At the RPBE on rescaled r2SCAN geometries level, a free-standing (112) slab, 1.09 nm thick, of niobium phosphide (I4₁md, No. 109) (asymmetric slab of 10 atomic layers, ordered O adlayer of 3.4 atoms/nm² on the Nb-terminated top surface, T = 300 K, transport along [111̄]) (remark: not checked against measurements; for the clean film: functionals differ widely on its moments) shows a ratio to the clean film's ballistic conductance (along the same crystal direction) of 0.969.
At the DFT-r2SCAN level, a free-standing (101) slab, 1.12 nm thick, of copper dialuminide (I4/mcm, No. 140) (18-atomic-layer slab, both surfaces Al-terminated, unrelaxed spacing of 0.34 Å to the subsurface Cu layer, ordered N adlayer (4.3 atoms/nm²) on the top surface, T = 300 K, transport along [010]) (remark: not checked against measurements; partly reconstructed from the ideal cut; for the clean film: partly reconstructed from the ideal cut) shows a ratio to the clean film's ballistic conductance (along the same crystal direction) of 0.736.
According to RPBE on rescaled r2SCAN geometries, a free-standing 3.08 nm thick (111) film of Rh (Fm-3m) (14 atomic layers, with 8 O atoms/nm² adsorbed in an ordered layer on the top face, 300 K, current along [1-21]) (remark: not checked against measurements; for the clean film: functionals differ widely on its moments) has a ratio to the clean film's ballistic conductance (along the same crystal direction) of 0.873.
At the DFT-PBEsol level, a free-standing (0001) slab, 1.19 nm thick, of cobalt (P6₃/mmc, No. 194) (thickness: 6 atomic layers, top-side adsorbate: ordered N at 9.6 atoms/nm², temperature: 300 K, transport direction: [112̄0]) (remark: not checked against measurements; for the clean film: a lower magnetic state may have been missed) shows a ratio to the clean film's ballistic conductance (along the same crystal direction) of 0.774.
At the DFT-r2SCAN level, a free-standing (001) slab, 1.14 nm thick, of tantalum phosphide (I4₁md, No. 109) (8-atomic-layer asymmetric slab, ordered O adsorption on the Ta-terminated top side at 9 × 10¹⁴ atoms/cm², 300 K, conduction along the high-conductance in-plane <100> axis) (remark: not checked against measurements; for the clean film: magnetic here, unlike the bulk, perhaps spuriously; for the clean film: functionals differ widely on its moments) shows a ratio to the clean film's ballistic conductance (along the same crystal direction) of 0.900.
At the DFT-r2SCAN level, a free-standing (001) slab, 2.95 nm thick, of niobium arsenide (I4₁md, No. 109) (20-atomic-layer asymmetric slab, ordered F adsorption on the Nb-terminated top side at 8.3 × 10¹⁴ atoms/cm², 300 K, conduction along the high-conductance in-plane <100> axis) (remark: not checked against measurements; for the clean film: magnetic here, unlike the bulk, perhaps spuriously) shows a ratio to the clean film's ballistic conductance (along the same crystal direction) of 1.38.